Calculated properties

formula & system & functional & remark & result \\
\hline
cyclo[CCCH₂CH₂CHCHCH₂CH₂](ads) + O(ads) → cyclo[CCCH₂CH₂CHCHCH₂CH](ads) + OH(ads) on Ru(0001) & - & harmonic transition-state theory on RPBE//rev-vdW-DF2 & - & log10 of the forward reaction rate per site in s⁻¹ at unit coverages and 200 °C -2.3; log10 of the forward reaction rate per site in s⁻¹ at unit coverages and 300 °C 0.4; log10 of the forward reaction rate per site in s⁻¹ at unit coverages and 400 °C 2.3; log10 kb (s⁻¹ per site, unit coverages) at 300 °C 4.3 \\
MoO(NH)Cl₃*-to-MoO(HCl)NCl₂* conversion on Mo/N-terminated beta-Mo₂N(001) & - & harmonic transition-state theory on optB88-vdW//rev-vdW-DF2 & the same calculation in rev-vdW-DF2 missed its lab check on barriers; no saddle was found on the path & log10 of the forward rate coefficient in s⁻¹ at 200 °C -0.1; log10 of the forward rate coefficient in s⁻¹ at 300 °C 2.5; log10 of the forward rate coefficient in s⁻¹ at 400 °C 4.4 \\
reaction TaCp(NH)(CO)* → TaCpN(CO)* + H* on N-terminated ε-TaN(10-11) & - & harmonic transition-state theory on optB88-vdW//rev-vdW-DF2 & the same calculation in rev-vdW-DF2 missed its lab check on barriers & log10 of the forward rate coefficient in s⁻¹ at 200 °C 1.5; log10 of the forward rate coefficient in s⁻¹ at 300 °C 3.6; log10 of the forward rate coefficient in s⁻¹ at 400 °C 5.0; log10 kb (s⁻¹ per site, unit coverages) at 300 °C -0.3 \\
reaction BC* → B* + C* on Si-terminated C54-TiSi2(111) & - & harmonic transition-state theory on r²SCAN+rVV10//rev-vdW-DF2 & the same calculation in rev-vdW-DF2 missed its lab check on barriers; the saddle has no imaginary mode on a rigid slab; the surface itself rearranges & log10 of the forward rate coefficient in s⁻¹ at 200 °C -3.9; log10 of the forward rate coefficient in s⁻¹ at 300 °C -0.9; log10 of the forward rate coefficient in s⁻¹ at 400 °C 1.2 \\
CH₃ loss from Si(CH₃)₃(OC(CH₃)(CHC(CH₃)(O)))* to give Si(CH₃)₂(OC(CH₃)(CHC(CH₃)(O)))* and CH₃* on Mo(110) & - & harmonic transition-state theory on RPBE//rev-vdW-DF2 & it probably has a faster way to split; only an estimate, as no saddle converged & log10 of the forward rate coefficient in s⁻¹ at 200 °C 7.5; log10 of the forward rate coefficient in s⁻¹ at 300 °C 8.3; log10 of the forward rate coefficient in s⁻¹ at 400 °C 8.8; log10 kb (s⁻¹ per site, unit coverages) at 300 °C 4.2; log10 of the reaction probability per incident gas molecule at 300 °C -6.5 \\
SiClI₂_ads → SiI₂_ads + Cl_ads on silicon-terminated Mo₃Si(110) & - & harmonic transition-state theory on optB88-vdW//rev-vdW-DF2 & the same calculation in rev-vdW-DF2 missed its lab check on barriers & log10 of the forward rate coefficient in s⁻¹ at 200 °C 6.3; log10 of the forward rate coefficient in s⁻¹ at 300 °C 7.4; log10 of the forward rate coefficient in s⁻¹ at 400 °C 8.2; log10 kb (s⁻¹ per site, unit coverages) at 300 °C 9.0 \\
the reaction HCN* → CH* + N* on Ir(111) precovered with 3.9 C per nm² & 1.03 nm² cell & harmonic transition-state theory on r²SCAN+rVV10//rev-vdW-DF2 & the same calculation in rev-vdW-DF2 missed its lab check on clean surfaces' barriers; the barrier may be too high, as the path starts above the reactants' lowest state; the layer rearranges into a higher form than its reference, and a lower one may exist; the search may have missed a lower arrangement of the layer & log10 of the forward rate coefficient in s⁻¹ at 200 °C -3.6; log10 of the forward rate coefficient in s⁻¹ at 300 °C -0.9; log10 of the forward rate coefficient in s⁻¹ at 400 °C 0.9; log10 kb (s⁻¹ per site, unit coverages) at 300 °C -2.6; log10 of the reactive sticking coefficient at 300 °C, neglecting site blocking by the layer -6.7 \\
elementary step CH₃CHOH* + * → CH₂CHOH* + H* on Rh(111) & - & harmonic transition-state theory on rev-vdW-DF2 & this method missed its lab check on barriers & log10 of the forward rate coefficient in s⁻¹ at 200 °C 8.5; log10 of the forward rate coefficient in s⁻¹ at 300 °C 9.2; log10 of the forward rate coefficient in s⁻¹ at 400 °C 9.7; log10 kb (s⁻¹ per site, unit coverages) at 300 °C 6.8 \\